compound	method	remark	result
amorphous Ge<sub>27</sub>As<sub>18</sub>Se<sub>55</sub> (at.%)	r2SCAN with HSE06's shift	a learned potential made the glass	refractive index (1550 nm) 2.729
amorphous Nb35Si7Te58 oxide	r2SCAN+rVV10	a learned potential made the glass; this method failed its lab check; its conductivities tend to be low	harmonic Allen-Feldman heat conductivity at 300 K 0.579 W/m·K; thermal diffusivity D at T = 300 K 0.279 mm²/s
amorphous C<sub>45</sub>H<sub>8</sub>N<sub>26</sub>Si<sub>21</sub> (ρ = 2.887 g/cm³)	r2SCAN+rVV10	a learned potential made the glass; the alloy has partly unmixed	vibrational specific heat (harmonic, T = 500 K) 1.10 J g⁻¹ K⁻¹; vibrational specific heat (harmonic, T = 600 K) 1.22 J g⁻¹ K⁻¹
amorphous Ge<sub>17</sub>Te<sub>64</sub>Se<sub>19</sub> (at.%)	r2SCAN+rVV10	a learned potential made the glass	vibrational specific heat (harmonic, T = 500 K) 0.226 J g⁻¹ K⁻¹; vibrational specific heat (harmonic, T = 600 K) 0.227 J g⁻¹ K⁻¹
amorphous Ta64Nb16Ti13La7 oxide	r2SCAN+rVV10	a learned potential made the glass	volumetric mass density 6.565 g cm⁻³; Young modulus 79.688 GPa; average cation coordination number 5.744; mean nearest-neighbour bond distance 2.001 Å; ΔE<sub>f</sub> -3.081 eV/atom
amorphous Ge<sub>12</sub>Sb<sub>26</sub>Te<sub>62</sub> (at.%)	r2SCAN+rVV10	a learned potential made the glass	volumetric mass density 5.695 g cm⁻³; Young modulus 21.684 GPa; mean coordination number 2.680; mean nearest-neighbour bond distance 2.827 Å; ΔE<sub>f</sub> 0.024 eV/atom
amorphous SnO<sub>2</sub>–MgO–Ga<sub>2</sub>O<sub>3</sub> (77.9 mol% SnO<sub>2</sub>, 19.5 mol% MgO, 2.6 mol% Ga<sub>2</sub>O<sub>3</sub>)	r2SCAN+rVV10	a learned potential made the glass	Cahill-Watson-Pohl minimum thermal conductivity at T = 300 K 0.98 W/m·K; Cahill-Pohl lower limit to the thermal conductivity at high T 1.1 W/m·K; speed of sound (longitudinal) 5.33 km s⁻¹; transverse sound velocity 2.71 km s⁻¹
amorphous Si<sub>8</sub>Sb<sub>59</sub>Te<sub>28</sub>Se<sub>5</sub> (at.%)	r2SCAN+rVV10	a learned potential made the glass	volumetric mass density 5.682 g cm⁻³; Young modulus 25.706 GPa; mean coordination number 2.880; mean nearest-neighbour bond distance 2.816 Å; ΔE<sub>f</sub> 0.051 eV/atom